bare Ru(0001), reaction Ru(dmbd)(CO)3 → Ru(dmbd)(CO)2* + CO* (Ru(dmbd)(CO)3 = tricarbonyl(2,3-dimethylbutadiene)ruthenium) at a full inhibitor layer of butanethiol (bound by BuSH → C4H9S* + ½ H2; 5.7 per nm²), 1.57 nm² cell / optB88-vdW//r²SCAN+rVV10 (remark: not checked against measurements; other bonds change too; the inhibitors move aside, over an unknown barrier; the top may be a constrained point on the way into the layer) / TS energy relative to separated reactants: 3.42 eV
amorphous Si3N4 with 4.3 NH2 and 4.3 NH per nm², etch step (*N)3Si(NH2) + H2O(g) → (*N)3Si(OH) + NH3(g) (H2O replacing NH2), at the Si that starts bonded to N at 1.72, N at 1.75, N at 1.77 and N at 1.77 Å, whose 1.72 Å bond breaks, 1.16 nm² cell / rev-vdW-DF2//r²SCAN+rVV10 (remark: not checked against measurements; one patch of a glass that a learned potential made; one site of one small amorphous model; the surface is metastable, as it has a lower form) / E_ads of the reactant (negative if bound): -0.69 eV